At the HSE06 level, an O vacancy–F complex in the interface region of SiO2 on Si(001), model no. 3 (0.4 Å into the amorphous SiO2 from interface 1) (remark: one site in one model; the passivant doesn't stay bonded at the defect; its rebonding leaves an atom further out short of a bond; its depth differs with its charge) shows a spin-only total magnetic moment of the supercell, charge state 0 of 1 μ_B, a shortest bond length of the F atom, to Si, charge state 0 of 1.574 Å, a partial charge of the fluorine atom from intrinsic atomic orbitals, charge state 0 of -0.54 e and a largest Hirshfeld atomic magnetic moment, on Si, in charge state 0 of 0.54 μ_B.
At the HSE06 level, a Ga dangling bond (backed by three N) with added NH2 near the interface of Al2O3 on Al0.25Ga0.75N(0001) (0.8 Å into the Al0.25Ga0.75N from interface 1, the Ga face, (0001), of Al0.25Ga0.75N against Al2O3) (remark: one site in one model; the passivant also bonds to other atoms; its depth differs with its charge) shows a spin-only total magnetic moment of the supercell, charge state 0 of 0.00 μ_B.
According to HSE06, interstitial H near the interface of SiO2 on relaxed Si0.25Ge0.75(001) (1.2 Å into the amorphous SiO2 from interface 2, bonded to 1 Ge at charge +1, bonded to 1 Si at charge -1) (remark: one site in one model; its rebonding leaves an atom further out short of a bond; its depth differs with its charge) has a spin-only total magnetic moment of the supercell, charge state -1 of 0.00 μ_B, a shortest bond length of the H atom, to Si, charge state -1 of 1.508 Å and a partial charge of the hydrogen atom from intrinsic atomic orbitals, charge state -1 of -0.17 e.
According to HSE06, V_O near the a-La2O3/a-SiO2 interface (4.4 Å into the amorphous SiO2 from interface 1, at a site bonded to 2 Si) (remark: one site in one model) has a spin-only total magnetic moment of the supercell, charge state +1 of 1 μ_B, a nearest Si–Si spacing across the vacancy for q = +1 of 3.96 Å and a largest Hirshfeld atomic magnetic moment, on Si, in charge state +1 of 0.69 μ_B.
At the HSE06 level, an F-containing As vacancy near the interface of Al2O3 on an As-terminated GaAs(001) surface (0.7 Å into the GaAs from interface 1, the upper As-terminated (001) face of GaAs against Al2O3) (remark: one site in one model; its depth differs with its charge) shows a spin-only total magnetic moment of the supercell, charge state +2 of 0.00 μ_B, a shortest bond length of the F atom, to Al, charge state +2 of 1.771 Å and a partial charge of the fluorine atom from intrinsic atomic orbitals, charge state +2 of -0.49 e.
At the HSE06+D3(BJ) level, interstitial O near the interface of amorphous HfO2 on monolayer MoS2 (3.7 Å into the amorphous HfO2 from interface 2, bonded to 1 Hf + 1 O at charge +1, bonded to 3 Hf at charge -2) (remark: one site in one model; the defect moves or rebonds away from this site) shows a spin-only total magnetic moment of the supercell, charge state 0 of 0.00 μ_B, a shortest bond length of the O atom, to Hf, charge state 0 of 1.932 Å and a partial charge of the oxygen atom from intrinsic atomic orbitals, charge state 0 of -0.72 e.
According to HSE06, an O vacancy with added 2 H near the interface of SiO2 on the polar faces of 4H-SiC (3.1 Å into the amorphous SiO2 from interface 1, the Si face, (0001), of 4H-SiC against SiO2) (remark: one site in one model; the passivant doesn't stay bonded at the defect) has a spin-only total magnetic moment of the supercell, charge state +3 of 1 μ_B and a largest Hirshfeld atomic magnetic moment, on Si, in charge state +3 of 0.62 μ_B.
At the HSE06 level, a Ge vacancy near the SiO2/Si0.75Ge0.25(110) interface (Si0.75Ge0.25 strained to Si) (4.8 Å into the Si0.75Ge0.25 from interface 1, at a site bonded to 1 Ge + 3 Si) (remark: one site in one model) shows a spin-only total magnetic moment of the supercell, charge state 0 of 0.00 μ_B and a nearest Si–Si spacing across the vacancy for q = 0 of 2.71 Å.
According to HSE06, an In vacancy near the interface of Al2O3 on In-terminated InP(001) (0.2 Å into the InP from interface 1, the upper cation-terminated (001) face of InP against Al2O3, at a site bonded to 3 O + 2 P) (remark: one site in one model; the defect moves or rebonds away from this site) has a spin-only total magnetic moment of the supercell, charge state +1 of 0.00 μ_B and a minimum O-P distance across the vacancy (q = +1) of 1.55 Å.
At the HSE06 level, N_O with added H near the a-Al2O3/a-InGa3Zn2O8 interface (2.5 Å into the amorphous InGa3Zn2O8 from interface 1) (remark: one site in one model; the passivant doesn't stay bonded at the defect) shows a spin-only total magnetic moment of the supercell, charge state +5 of 1 μ_B and a largest Hirshfeld atomic magnetic moment, on N, in charge state +5 of 0.52 μ_B.
According to RPBE-D3(0) on r²SCAN+rVV10 geometries, one H2 molecule on free-standing pristine monolayer 1H-WS2 (at the transition state for passing through) (remark: the gas bonds to the opening on its way, and may stay there; the molecule splits and forms again on the way) has a total spin magnetic moment of 2 μ_B.
According to HSE06, iron on the indium site near the interface of a-HfO2 on a-In3GaZn2O8 (0.7 Å into the amorphous In3GaZn2O8 from interface 2, at a site bonded to 6 O) (remark: one site in one model) has a spin-only total magnetic moment of the supercell, charge state -1 of 4 μ_B, a shortest bond length of the Fe atom, to O, charge state -1 of 2.023 Å, a partial charge of the iron atom from intrinsic atomic orbitals, charge state -1 of 1.39 e and a largest Hirshfeld atomic magnetic moment, on Fe, in charge state -1 of 3.68 μ_B.